First-principles data

We ran PBE0-D3(BJ) on gaseous GaCl2(SMe) and found that its molecular dipole is 2.50 D, its ε$_{HOMO}$ is -7.72 eV, its calculated ε$_{LUMO}$ − ε$_{HOMO}$ is 6.14 eV, its ZPE is 109.8 kJ/mol, its standard absolute molar entropy, 298 K is 385 J/(mol K) and its harmonic frequency of the mode with the highest IR intensity is 445 1/cm.